With DFT (PBEsol), we obtain for Ta2O5 (space group Cmmm) a cell length a of 3.839 angstrom, a lattice parameter b of 13.01 angstrom and a c of 3.860 angstrom.
Calculations on B_{Si} (site 2 of 4) in SnSi7 (space group P-4m2) (1 in 28) with r2SCAN meta-GGA yield a cell length a of 3.883 angstrom, a c of 11.19 angstrom, a doped-site bond distance d_avg, averaged over the 4 nearest neighbours of 2.096 angstrom and a per-atom volume change ΔV/V0 of -2.771 %.